Simulation summary

GFN1-xTB (tight binding) gives C (R-3m) (started as R-3m (form 1)) an energy difference ΔE with respect to the P63/mmc phase of 1.42 meV/atom.
PET-MAD-S 1.6 (machine-learned potential) gives BN (P-6m2) (remark: doubtful: it includes the strain energy of another functional's geometry) an energy difference ΔE with respect to the P63/mmc phase of 2582 meV/atom.
MACE-MPA-0 (machine-learned potential) gives NiSb (P6_3/mmc, hexagonal) (hexagonal wurtzite as starting point) an energy difference ΔE with respect to the P63/mmc phase of 315.9 meV/atom.
TPSS predicts that rock-salt HfN (remark: doubtful: it includes the strain energy of another functional's geometry) has an energy difference ΔE with respect to the P63/mmc phase of -16.86 meV/atom.